tetragonal GeTe2 (110) surface (space group No. 122), d_slab = 10.3 Å | LDA | ionization potential: 5.2 eV
monoclinic Ca2WO5 (001) surface (space group No. 5), d_slab = 16.1 Å | HSEsol | ionization potential: 6.3 eV
hexagonal ScInS2 (11-20) surface (space group No. 194), d_slab = 9.2 Å | PBEsol | surface energy: 0.7 J/m2
tetragonal RuPtCoAl3 (space group No. 99) | WC | density of states within about 0.4 eV of the Fermi level: 0.379 states/eV per atom | spin polarisation near the Fermi level: 0.53 % | largest spin moment on one atom: 0.274 μB
orthorhombic ordered Zr0.5Ti1.5N (space group No. 38) | r2SCAN | lattice constant a: 3.096 Å | lattice constant b: 6.999 Å | lattice constant c: 7.329 Å | density: 5.496 g/cm³ | mean distance to the nearest neighbour: 2.108 Å | shortest distance between two atoms: 2.072 Å
MgScPtAu (space group F-43m) | r2SCAN | lattice constant a: 6.543 Å
Sr3Ca2Al5Sn (space group P-6m2), Cd substituting for Ca, 25% Cd | WC | density of states within about 0.4 eV of the Fermi level: 0.469 states/eV per atom
MgCd5Se6 (space group R3), Te substituting for Se (site 2 of 4), 1 in 12 | PBEsol+D3(BJ) (remark: doubtful: it includes the strain energy of another functional's geometry) | substitution energy: 0.7 eV
hexagonal SrPd6Sb4 (space group No. 187), neutral Pd-site vacancy (11-fold site), relative to the pure elements, supercell of 33 atoms | r2SCAN | formation energy: 1.0 eV
tetragonal SrMg2PtIn (space group No. 107) | PET-OMAD-S (machine-learned potential) | lowest optical phonon at the zone centre (negative if imaginary): 68.66 cm⁻¹
CoSe2, (100)-oriented slab, approximately 9 Å thick, with S on the outermost Se sites | r2SCAN | work function: 5.4 eV
triclinic Ag3Cu3P2S8 (space group No. 1), Au at the Ag position (site 3 of 3), site fraction 1/6 | HSE06 | lattice constant a: 6.285 Å | lattice constant b: 6.405 Å | lattice constant c: 7.813 Å | change in volume per atom: 0.182 %